{"compound": "Cd2Zn2Te3Se", "space_group": "C2", "method": "r2SCAN+rVV10", "E_f [eV/atom]": -0.58}